crystal  symmetry  system  functional  remark  result
diamond cubic elemental silicon  -  substitutional N paired with substitutional Se  HSE  -  transition level above valence band (+1/0) 1.06 eV; transition level below conduction band (+1/0) 0.08 eV
monoclinic CaTe2O5  P2_1/c  O vacancy, Wyckoff position 4e (0.48, 0.61, 0.09), at the chemical potential limit most favorable to the defect  r²SCAN with HSE06 band edges  further charges may be stable  formation energy with Fermi level in mid gap 1.21 eV
alpha-quartz silicon(IV) oxide  P3_221  substitutional Mg on the Si site paired with a F interstitial  PBE0  Mg_Si–F_i(0) can rearrange into a lower defect; Mg_Si–F_i can rearrange into a lower defect; the host may rearrange around Mg_Si(0); F_i can rearrange into a lower defect  binding energy (positive if they attract) (Mg_Si(0) + F_i(0) → Mg_Si–F_i(0)) 1.45 eV
orthorhombic EuSi6 (europium silicide)  Cmcm  (110) slab, terminated by 2 Si, with 2 Si and Eu beneath  r²SCAN  -  work function 3.95 eV
rhombohedral ordered Mg0.5Zn0.5Se0.5S0.5  R3m  (10-14) slab, Mg-terminated, with SeS beneath, from the bulk band edges  r²SCAN  -  electron affinity 3.12 eV
monoclinic La6P5F  C2/m  (001) slab, terminated by half a plane of P2F, with 3 La beneath  r²SCAN+rVV10  -  surface energy 1.26 J/m2
wolframite-type gallium orthotantalate  -  O interstitial, optimal growth conditions for forming the defect  r²SCAN with HSE06 band edges  -  formation energy with Fermi level in mid gap 3.35 eV
Hg0.486Cd0.514Te  F-43m  random alloy  HSE  -  computed band gap 0.73 eV
orthorhombic Ba4PtTi2O10 (barium platinum titanium oxide)  Cmce  Pt-on-Ba antisite defect, Wyckoff site 8f, x = 0, y = 0.23, z = 0.1  r²SCAN with HSE06 band edges  -  zero phonon line (hole capture at charge -2) 1.89 eV; relaxation energy (hole capture at charge -2) 0.73 eV; mean phonon energy (hole capture at charge -2) 52 meV; lower bound on the Huang Rhys factor (hole capture at charge -2) 14.1; classical barrier to nonradiative capture (hole capture at charge -2) 0.46 eV; emission peak if radiative (hole capture at charge -2) 1.16 eV
triclinic Y6RuI10 (yttrium ruthenium iodide)  P-1  (010) slab, I-terminated, with I and YI beneath, from the bulk band edges  r²SCAN+rVV10  -  ionization energy 4.07 eV
Sc2Te1.875S1.125  Fddd  random alloy  HSE  -  computed band gap 0.83 eV
wurtzite GaN  P63mc  Al on Ga's site next to Mg on Ga's site  HSE  -  transition level above valence band (0/-1) 0.13 eV; transition level below conduction band (0/-1) 3.07 eV